[HSE06+D3] 18H-SiC [P3m1]: calculated band gap = 3.10 eV [lab value: SiC (α, P63mc): band gap = 3.03 eV (0 K, indirect)]
[HSE06 hybrid DFT] rhombohedral Al2SiS2 [R-3m, #166]: calculated band gap = 1.02 eV
[HSE06 hybrid DFT] tetragonal HfPt2CdAs2 [I-42d, #122]: calculated band gap = 0.00 eV
[HSE06 hybrid DFT] monoclinic Sc2Te2Se [C2/c, #15]: calculated band gap = 1.10 eV
[r2SCAN meta-GGA] trigonal YAlAs2 [P3m1, #156]: calculated band gap = 0.74 eV
[GGA-PBEsol] hexagonal Zr6Pb3C4 [P-6m2, #187]: calculated band gap = 0.00 eV
[HSE06 hybrid DFT] rhombohedral BaB2O4 [R-3, #148]: calculated band gap = 6.24 eV [lab value: BaB2O4 (β, R3c): band gap = 6.43 eV (single crystal, 298 K, direct)]
[r2SCAN meta-GGA] monoclinic Ca2MgAgCd2As4 [C2/m, #12]: calculated band gap = 0.00 eV